r2SCAN run on amorphous In-Ga-Zn oxide (In:Ga:Zn = 1:3:6), Zn atom (neighbours O at 1.96, 2.01, 2.15, 2.20 and 2.41 Å; H at 1.81 Å; nearest metal Zn at 2.82 Å; 1.81 Å from the defect) at interstitial H (charge 0; as H on metal; nearest metals Zn at 1.8 Å, Zn at 1.8 Å, Ga at 2.9 Å, Ga at 2.9 Å and Zn at 3.2 Å) (remark: a learned potential made the glass; the structure isn't a minimum in HSE06; the isotropic part lacks core polarization; this form is never the stable one in HSE06) finished: isotropic ⁶⁷Zn hyperfine coupling constant = -19.0 MHz, smallest-magnitude principal component of the zinc-67 hyperfine interaction = -3.1 MHz, ⁶⁷Zn hyperfine principal value (intermediate in magnitude) = -25.3 MHz, largest-magnitude principal value of the ⁶⁷Zn hyperfine tensor = -28.6 MHz
r2SCAN+rVV10 run on SF6 adsorbed on amorphous SiO2 with 4.1 OH per nm², coverage 0.69 per nm², intact (remark: this method missed its lab check; one small patch, and a learned potential made the glass; the surface is metastable, as it has a lower form) finished: adsorption energy E_ads (negative = exothermic) = -0.41 eV
RPBE + transition-state theory with r2SCAN vibrations run on cubic Mo3Si in Pm-3n, 0.2 at.% excess Si (remark: the same calculation in r2SCAN missed its lab check on diffusion in compounds; a lower path may exist) finished: activation energy for net-transport (not tracer) diffusion of Mo at 300 °C = 2.68 eV, log₁₀(D / cm² s⁻¹) for net Mo transport at 100 °C (non-tracer) = -39.0, log₁₀(D / cm² s⁻¹) for net Mo transport at 300 °C (non-tracer) = -26.4, log₁₀(D / cm² s⁻¹) for net Mo transport at 400 °C (non-tracer) = -22.9
r2SCAN ΔSCF on r2SCAN+rVV10 geometries run on Mo(110), with half a layer of O in threefold hollows (2×1), Si atom (bonded to O and 3 C) of intact adsorbed SiMe3(OMe), coverage 0.89 per nm² (remark: not checked against measurements; at best metastable, as a reacted form is lower) finished: initial-state part of the Si 2p3/2 shift (relative to Si bonded to O and 3 C in gaseous SiMe3(OMe), after adding the adsorbate-free surface's work function) = 1.73 eV
binary-encounter-Bethe (BEB) theory on Hartree-Fock orbitals with an ωB97M-V threshold run on gaseous AgF2, name: silver difluoride (remark: not checked against measurements; Hartree-Fock's electronic state may differ from DFT's) finished: ionization rate constant K_iz for Maxwellian electrons at T_e = 2 eV = 3.3e-17 m³/s, ionization rate constant K_iz for Maxwellian electrons at T_e = 3 eV = 4.2e-16 m³/s, ionization rate constant K_iz for Maxwellian electrons at T_e = 5 eV = 4e-15 m³/s, ionization rate constant K_iz for Maxwellian electrons at T_e = 10 eV = 2.9e-14 m³/s
RPBE run on Sc solute at the (10-12)[1-210] STGB in hcp Ru, 1.46 solute atoms per nm² (remark: the same calculation in r2SCAN missed its lab check) finished: E_seg at the most stable site (reference: most stable site in bulk Ru, negative = bound) = -0.82 eV
BEEF-vdW on rescaled rev-vdW-DF2 geometries run on outward diffusion of O at the Rh(111) surface, the most weakly bound atom of an adsorbed layer of 10.6 O atoms/nm² (6 per cell), with the others left on the surface, from its most stable site 2.15 to 4.3 Å deep to that up to 2.15 Å deep (remark: not checked against measurements) finished: overall barrier height excluding zero-point energy = 1.35 eV
HSE06 on r2SCAN+rVV10 geometries run on polar o-phase (Pca21) HfO2 (001) film with 6 layers of metal ions and vacuum on both sides, polar axis c, with 1 HCl taken up on each face per 26 Å² cell, faces named by its polarization as cut (remark: not checked against measurements; the film left that phase as it relaxed, and what it became depends on the search; rough, as the bare film leaves this phase) finished: adsorption energy per HCl relative to the bare film (negative if favorable) = -1.815 eV
r2SCAN+rVV10 run on hydrogenated a-SiC containing 42 atom % H (Si40C44H60 supercell), one He atom, at one cell's lowest site, centred 2.12 Å from the nearest atom of the undisturbed glass, closest contact He to H 2.13 Å, at rest (remark: the glass is a bond-switching model) finished: highest harmonic eigenfrequency of the guest with the glass immobilised = 240 cm^-1, 2nd highest harmonic frequency of the guest (host atoms fixed) = 180 cm^-1, 3rd highest harmonic eigenfrequency of the guest with the glass immobilised = 100 cm^-1
scalar-relativistic ωB97M-V run on isolated system of one neutral oxygen atom and one neutral barium atom, lowest electronic state found, head-on collision, by centre-of-mass energy (remark: not checked against measurements) finished: internuclear separation at closest approach for E = 1000 eV = 0.477 Å, internuclear separation at closest approach for E = 3000 eV = 0.3118 Å
r2SCAN+rVV10 run on bare W(110) surface, full inhibitor layer of butyltrihydroxysilane (bound by Si(nBu)(OH)3 → SiC4H11O3* + ½ H2), 1.48 nm² cell, 5.4 molecules per nm² (remark: this method missed its lab check on layers' densities and losses; its electronic state is in doubt) finished: mean ΔE_rxn per molecule = -2.71 eV, reaction energy for refilling the vacancy left by the most weakly bound molecule = -2.84 eV
HSE06 run on 3C-SiC, point defect Ga_Si finished: distance between Ga and its nearest neighbor C in the 0 charge state = 1.98 Å, Δr(Ga) from the lattice site, q = 0 = 0.04 Å
B2GP-PLYP-D3(BJ)//ωB97X-D3(BJ) run on gas-phase dissociative electron attachment e⁻ + CoCl(tmeda) → Co(tmeda) + Cl⁻, tmeda: tetramethylethylenediamine (remark: not checked against measurements; a ground state's spin is unsure; an electronic state is unsure) finished: 0 K thermochemical limit for the reaction = 2.09 eV
r2SCAN-D4/SMD//B3LYP-D4 run on the aqueous reaction H2O2 + GeF3(SiH3) → H2O + GeF3(OSiH3), undissociated molecules at 1 mol/L in pure water, no explicit solvent (remark: checked against only a few measurements) finished: change in Gibbs energy on reaction at 25 °C = -396.6 kJ/mol
rev-vdW-DF2 run on atomic hydrogen on the silicon-terminated (112) face of tetragonal MoSi2 precovered with nitrogen at 9.7 atoms/nm², 1.24 nm² cell (remark: the surface itself rearranges; the layer rearranges into a lower form than its reference; may include a further rebuilding of the surface) finished: shortest interfacial H–Si bond, adsorbate H to surface Si = 1.49 Å
PBE0-D3(BJ) run on gas-phase reaction Ti(NMe2)3(OEt) → TiH(NMe2)3 + MeCHO (remark: not checked against measurements; the saddle lies below the separated products) finished: Δ‡H at 298 K (one step) = 224.7 kJ/mol, entropy of activation at 298 K and 1 bar (one step) = -13 J/(mol K)
r2SCAN run on a C dangling bond (backed by three C, a C on a Si site of the top layer) with added H near the interface of SiO2 on the polar faces of 4H-SiC (model 4), 1.1 Å into the 4H-SiC from interface 1, the Si face, (0001), of 4H-SiC against SiO2 (remark: one site in one model; shallow levels aren't counted; a lower structure may be missing) finished: equilibrium defect charge for any Fermi-level position in the band gap of 4H-SiC = 0.00 e
HSE06 run on H_i near the a-Al2O3/a-In3GaZn2O8 interface, 0.5 Å into the amorphous In3GaZn2O8 from interface 1, bonded to 1 O at charge +1, bonded to 1 Ga + 1 Zn at charge -1 (remark: one site in one model) finished: net spin moment, q = +1 = 0.00 μ_B, distance from the H atom to its nearest bonded neighbor, O, in the +1 charge state = 0.988 Å, IAO-based partial atomic charge on H at total charge +1 = 0.37 e
ωB97M-V/SMD//B3LYP-D4 run on ethylenediamine-promoted aqueous Si-O bond breaking by H2O in the Si(CH3)(OH)2-OSiH3 cluster model of low-k carbon-doped oxide, 3 further explicit waters, etchant at 1 mol/L, associative path (remark: this method missed its lab check) finished: ΔG(separated reactants → reactant complex) at 25 °C = 3.6 kJ/mol, G(TS1) − ΣG(isolated reactants) at 25 °C (Si–O bond formation and 2 H transfers) = 54.7 kJ/mol, Gibbs energy of the addition intermediate at 25 °C measured from the isolated reactants = 44.9 kJ/mol, ΔG‡(TS2) with respect to the separated reactants for Si–O bond scission at 25 °C = 61.2 kJ/mol, G_rel of the product complex (25 °C, reference: infinitely separated reactants) = 12.4 kJ/mol
r2SCAN run on zincblende AlAs in F-43m, migration of the Cu interstitial, path: the lowest for long-range travel, charge +1 (remark: not checked against measurements) finished: lowest eigenvalue of the saddle-point elastic dipole tensor relative to the orientation-averaged ground state (positive for lattice expansion) = -0.5 eV, middle eigenvalue of ΔP = P_saddle − ⟨P_ground state⟩, with ⟨ ⟩ the average over orientations (positive for lattice expansion) = -0.2 eV, maximum eigenvalue of the elastic dipole difference P_saddle − ⟨P_gs⟩, with ⟨ ⟩ the average over orientations (positive = expansive) = -0.2 eV
transition-state theory on optB88-vdW//r2SCAN+rVV10 run on clean TiN (100) facet, reaction InCp → In* + C5H5* (InCp = (cyclopentadienyl)indium), 1.16 nm² cell, gas at 10 Pa (remark: r2SCAN+rVV10 missed its lab check on sticking probabilities; a lower path may exist; its electronic state is in doubt; the product can fall back, so it assumes a further step that takes 1 s) finished: lg(r_net / s⁻¹) per site, competing pathways excluded, T = 150 °C = 0.8, lg(r_net / s⁻¹) per site, competing pathways excluded, T = 250 °C = -1.7, lg(r_net / s⁻¹) per site, competing pathways excluded, T = 350 °C = -3.4, lg(r_net / s⁻¹) per site, competing pathways excluded, T = 450 °C = -4.5
rev-vdW-DF2 run on Ti(CH3CH(CH2)CH3)I3* → TiI3* + CH3CH(CH2)CH3* on the Al-terminated γ-TiAl(110) surface (remark: this method missed its lab check) finished: activation energy from the adsorbed reactant = 0.36 eV
r2SCAN+rVV10 run on single NH3 molecule on freestanding graphene with a pore formed by removing one six-carbon ring and capping each of the 6 edge atoms with one H, at the transition state for passing through finished: smallest separation between hydrogen in the molecule and carbon in the sheet = 2.06 Å, longest N-H bond length in the molecule = 1.015 Å, pore expansion (mean in-plane displacement of the nearest atoms away from the guest) = 0.10 Å, maximum atomic displacement in the sheet = 1.22 Å, sheet deformation energy = 0.72 eV, magnetic moment from the integrated net spin density = 0.00 μ_B
a mean-field microkinetic model on RPBE//rev-vdW-DF2 (worse than guessing on published processes) run on thermal ALD of IrSi on Si-terminated IrSi(011) (axes b < a < c) from IrCl(CO)3, then Si3H8, doses: 10 Pa for 2 s then 100 Pa for 10 s, with 5 s purges (remark: this model missed its lab check; growth from the precursor alone may be false; the model has no sink for the precursor's carbon, so any that stays limits growth; some by-products' volatility is assumed; no growth of IrSi; that may be false, as this functional puts deposition too far uphill) finished: net growth per cycle of iridium at a deposition temperature of 200 °C = 0.080 atoms/nm², net growth per cycle of silicon at a deposition temperature of 200 °C = 0.00 atoms/nm²
r2SCAN ΔSCF on HSE06 geometries run on SiO2 on the Si3N4 substrate in model 2, O atom (bonded to 2 Si at 1.69 to 1.70 Å with an angle of 115°; 2.3 Å from the defect's centre; 2.1 Å into the amorphous Si3N4 from the interface) at a Si dangling bond (backed by three N) (charge 0; spin moment 1 μB; 2.3 Å into the amorphous Si3N4 from the interface) in a stack (remark: atoms' shifts narrowly missed their lab check; one small model of the interface; the mean of any spin-split line; includes this model's interface dipole) finished: O 1s binding energy shift relative to the average inside the defect-free amorphous SiO2 = -0.75 eV
r2SCAN run on cubic Al3Sc in Pm-3m, F trapped at a vacancy of Sc, F next to 3 Al finished: q_Bader(F) = -1.07 e, V_Bader(F) = 11.9 Å³
PBEsol run on cubic TaN in Fm-3m, in tension along [100], other stresses relaxed (remark: in r2SCAN the structure is unstable, or nearly so, even before it's strained) finished: true stress σ at a tensile strain of 1% = 7.04 GPa, true stress σ at a tensile strain of 2.5% = 15.3 GPa, true stress σ at a tensile strain of 5% = 23.5 GPa, true stress σ at a tensile strain of 7.5% = 26.7 GPa, true stress σ at a tensile strain of 10% = 28.6 GPa, true stress σ at a tensile strain of 12.5% = 29.1 GPa
HSE06 on r2SCAN geometries run on amorphous In2O3, O atom (bonded to 4 In at 2.08 to 2.56 Å), defect-free, quenched sample 1 (remark: such values missed their lab check; a learned potential made the glass) finished: ¹⁷O quadrupole coupling C_Q (eQV_zz/h) = 3.14 MHz
r2SCAN+rVV10 run on otherwise H-covered Si(110), band of the Si-H stretch of SiH bonded to three Si (2 modes per cell) at the reacting site before the step PH3(g) → PH2* + H* (at two bonded surface atoms (bare Si and bare Si)), 1.3 nm² cell finished: harmonic freq. (intensity-weighted avg.) = 2141 cm^-1, anharmonic frequency (Morse estimate) = 2060 cm^-1, harmonic frequency with H replaced by D = 1539 cm^-1
RPBE//r2SCAN+rVV10 run on SnF4 (001), reaction Sn* + F* + HCOOH(g) → Sn(HCOO)* + HF(g) at a top Sn atom (originally bonded to 6 F), 1.65 nm² cell (remark: not checked against measurements) finished: reaction energy for uptake of the ligand = 0.30 eV
r2SCAN-D4//ωB97X-D3(BJ) run on reaction TaHCl3(g) + e⁻ → TaCl3⁻(g) + H(g) (remark: not checked against measurements; a ground state's spin is unsure) finished: 0 K thermochemical limit for the reaction = 1.52 eV
rev-vdW-DF2 run on NH on NH-precovered Ir(111) (precoverage 5.8 nm⁻²), 1.03 nm² cell finished: shortest interfacial N–Ir bond, adsorbate N to surface Ir = 2.02 Å, N–H bond length in the adsorbate = 1.02 Å